Mn₂NiPt₉ (P-3m1)
functional: PBEsol
electronic density of states near the Fermi level (within about 0.4 eV): 1.093 states/eV per atom
spin polarization near the Fermi level: 1.77 %
largest local spin magnetic moment μ_spin: 3.726 μB

W₃ZrTi₂N₆ (P4/mmm), fixed Hf₃ZrTi₂N₆ cell
functional: r2SCAN+SOC
electronic density of states near the Fermi level (within about 0.4 eV): 0.561 states/eV per atom

Pd₄Ge (P2/m)
functional: HISS
electronic density of states near the Fermi level (within about 0.4 eV): 0.275 states/eV per atom

cubic Laves phase TiCo₂
functional: HSE06
electronic density of states near the Fermi level (within about 0.4 eV): 0.893 states/eV per atom

ScHfIr₂ (C2/m)
functional: N12
electronic density of states near the Fermi level (within about 0.4 eV): 0.557 states/eV per atom

HfW₂TiO₈ (Imm2)
functional: LDA
electronic density of states near the Fermi level (within about 0.4 eV): 0.424 states/eV per atom

CrSnGe (I4mm)
functional: PBEsol
remark: doubtful: it relaxed to a cell whose proportions differ from the given one's by over 8%
electronic density of states near the Fermi level (within about 0.4 eV): 0.541 states/eV per atom
largest normal-mode wavenumber at the simulation cell's Brillouin-zone center: 272.5 cm-1
energy relative to the composition-weighted average of CrSn₂ and CrGe₂ in their I4/mmm forms: 13.57 meV per atom

Hf2TaZr3N6 (R32)
functional: r2SCAN
electronic density of states near the Fermi level (within about 0.4 eV): 0.291 states/eV per atom

SrAuSb (Amm2)
functional: SOGGA11
electronic density of states near the Fermi level (within about 0.4 eV): 0.253 states/eV per atom

SrCu₂O₃ (Cmmm)
functional: PBEsol
electronic density of states near the Fermi level (within about 0.4 eV): 0.301 states/eV per atom

AuNi2Si (I4/mcm)
functional: r2SCAN
electronic density of states near the Fermi level (within about 0.4 eV): 0.498 states/eV per atom

Ba₂Pt₃ (P-3m1)
functional: r2SCAN
electronic density of states near the Fermi level (within about 0.4 eV): 0.655 states/eV per atom
largest normal-mode wavenumber at the simulation cell's Brillouin-zone center: 163.1 cm-1

ZrMoCN (P31m)
functional: HSE06
electronic density of states near the Fermi level (within about 0.4 eV): 0.363 states/eV per atom

TaPdRhAl (I4/mmm)
functional: HSE06
electronic density of states near the Fermi level (within about 0.4 eV): 0.302 states/eV per atom
Voigt–Reuss–Hill shear modulus: 112.5 GPa
polycrystalline Young's modulus (Hill): 288.5 GPa
largest normal-mode wavenumber at the simulation cell's Brillouin-zone center: 355.6 cm-1
energy relative to the composition-weighted average of TaRh₂Al and TaPd₂Al in their P4/mmm forms: -15.01 meV per atom
Poisson's ratio (Voigt–Reuss–Hill average): 0.283

Fe₂Ta₂TeSe₅ (Pm)
functional: r2SCAN+D3(BJ)
remark: not the ground state
electronic density of states near the Fermi level (within about 0.4 eV): 0.324 states/eV per atom
spin polarization near the Fermi level: -54.48 %
largest normal-mode wavenumber at the simulation cell's Brillouin-zone center: 306.1 cm-1
largest local spin magnetic moment μ_spin: 2.991 μB
energy relative to the composition-weighted average of FeTaTe₃ and FeTaSe₃ in their P21/m forms: 3.397 meV per atom

CrMo₂Ru₆Si₃ (Immm)
functional: LDA
electronic density of states near the Fermi level (within about 0.4 eV): 0.924 states/eV per atom
spin polarization near the Fermi level: 15.84 %
largest local spin magnetic moment μ_spin: 2.018 μB

TaNbWMn (Imm2)
functional: HSE06
electronic density of states near the Fermi level (within about 0.4 eV): 0.605 states/eV per atom

Mg₉InGa₂ (P4/mmm)
functional: r2SCAN+rVV10
electronic density of states near the Fermi level (within about 0.4 eV): 0.373 states/eV per atom

LaMo₅ (P4/mmm)
functional: r2SCAN
electronic density of states near the Fermi level (within about 0.4 eV): 0.985 states/eV per atom
largest normal-mode wavenumber at the simulation cell's Brillouin-zone center: 245.9 cm-1

PdAl4Si (I41/amd)
functional: PBEsol
electronic density of states near the Fermi level (within about 0.4 eV): 0.285 states/eV per atom

Ta₅Ge (P2/m)
functional: LDA
electronic density of states near the Fermi level (within about 0.4 eV): 0.815 states/eV per atom

HfScB₄ (P6/mmm), 1/1 superlattice
functional: LDA
electronic density of states near the Fermi level (within about 0.4 eV): 0.222 states/eV per atom

Nb₂ZrTiS₄Se₄ (C2/m)
functional: r2SCAN+D3(BJ)
electronic density of states near the Fermi level (within about 0.4 eV): 0.469 states/eV per atom

A15 Nb₃Te
functional: PBEsol
electronic density of states near the Fermi level (within about 0.4 eV): 0.529 states/eV per atom

Sn₄Ge₇Si (P3m1), -2% (0001) biaxial strain
functional: WC
electronic density of states near the Fermi level (within about 0.4 eV): 0.174 states/eV per atom

Ta₈Co₃Si (P422)
functional: r2SCAN
electronic density of states near the Fermi level (within about 0.4 eV): 0.851 states/eV per atom
largest normal-mode wavenumber at the simulation cell's Brillouin-zone center: 406.5 cm-1
energy relative to the composition-weighted average of Ta₂Si and Ta₂Co in their I4/mcm forms: -10.19 meV per atom

Ti₈CuAgZn₂ (I4/mmm)
functional: PBEsol
electronic density of states near the Fermi level (within about 0.4 eV): 0.869 states/eV per atom
energy relative to the composition-weighted average of Ti₄AgZn and Ti₄CuZn in their P4/mmm forms: 11.84 meV per atom

Ca₃Y₂ScPt₆ (C2)
functional: PBEsol
electronic density of states near the Fermi level (within about 0.4 eV): 0.478 states/eV per atom
Voigt–Reuss–Hill shear modulus: 32.04 GPa
polycrystalline Young's modulus (Hill): 85.80 GPa
largest normal-mode wavenumber at the simulation cell's Brillouin-zone center: 225.2 cm-1
energy relative to the composition-weighted average of CaYPt₂ and CaScPt₂ in their Amm2 forms: 3.201 meV per atom
Poisson's ratio (Voigt–Reuss–Hill average): 0.339

Ca₂RuRhN₂ (Pmmm)
functional: optB88-vdW
electronic density of states near the Fermi level (within about 0.4 eV): 0.496 states/eV per atom

ScCo₂NiC (P4/mmm)
functional: HSE06
electronic density of states near the Fermi level (within about 0.4 eV): 0.276 states/eV per atom

LaYBiTe (Cm)
functional: HSE06
electronic density of states near the Fermi level (within about 0.4 eV): 0.395 states/eV per atom

Co₂HfGa (P4/mmm)
functional: HSE12
electronic density of states near the Fermi level (within about 0.4 eV): 0.278 states/eV per atom